[DFT-HSE06] one N atom replacing one O atom in a-InGaZnO₄, on the O site with neighbors Zn (1.92 Å), Zn (1.95 Å), In (2.09 Å) and Zn (2.22 Å) in the pristine host (remark: a learned potential made the glass; not checked against measurements, and a related check on crystals missed; the RPA puts such levels lower in energy; one site in one model): trap depth E_c − E_t (+/-) = 0.76 eV
[HSE06-D3(BJ)//r²SCAN+rVV10] amorphous SiO2 with 4.1 OH per nm², reaction O-H* + Hf(NO3)4 → O-Hf(NO3)3* + HNO3 at a full inhibitor layer of bis(dimethylamino)dimethylsilane (bound by SiMe2(NMe2)2 + H* → SiC4H12N* + C2H7N; 2.1 per nm²), 1.45 nm² cell (remark: not checked against measurements; from a constrained structure, not a true saddle; one patch of a glass that a learned potential made; the slab has a lower form): saddle-point energy relative to the isolated reactants = 0.47 eV, ΔE‡ (from the adsorbed state) = 0.99 eV, TS energy on the inhibited surface relative to that on the uninhibited surface, each at its best site = 0.82 eV
[RPBE//r²SCAN+rVV10] S-covered Ru(0001) at a coverage of 5.3 S atoms/nm², starting from the clean surface, removal of one surface atom as Ru(g), 0.76 nm² surface cell (remark: not checked against measurements; an upper bound): lowest-energy removal cost among the sites examined, any ligands taken off the surface = 7.65 eV